Computed values

At the optB88-vdW level, a Ca-for-Mg substitution (next to 1 Bi, 1 In and 10 Mg) in Mg14InBi (space group P-6m2) (on 1 of 42 sublattice sites) (remark: doubtful: it includes the strain energy of another functional's geometry) shows a substitution energy of -0.57 eV. At the r²SCAN+SOC level, a Ga-for-Ge substitution in Mg2Rh5B2Ge (space group P4/mbm) (on 1 of 4 sublattice sites) shows a substitution energy of -0.38 eV. At the PET-MAD-S 1.6 (machine-learned potential) level, a B-for-C substitution (next to 6 Ti) in Ti3TaC2As2 (space group P3m1) (on 1 of 8 sublattice sites) shows a substitution energy of 0.76 eV. According to r²SCAN, an As-for-Sn substitution in YZnSn (space group P63/mmc) (on 1 of 12 sublattice sites) has a substitution energy of -0.34 eV. According to HSE, a Cl-for-F substitution (2-fold site) in NaAgTl2F6 (space group R3) (on 1 of 18 sublattice sites) has a substitution energy of 1.43 eV. According to r²SCAN-L, a Pb-for-Sn substitution (site 2 of 3) in Sn3Si13 (space group Pm) (on 1 of 6 sublattice sites) (remark: doubtful: it includes the strain energy of another functional's geometry) has a substitution energy of 0.79 eV. At the GGA-PBEsol level, substitutional Ru in Si (on 1 of 54 sublattice sites) (remark: doubtful) shows a substitution energy of 1.19 eV. According to HSE, a Nb-for-Mo substitution in Cs3MoO3F3 (space group R3) (on 1 of 4 sublattice sites) has a substitution energy of 0.01 eV.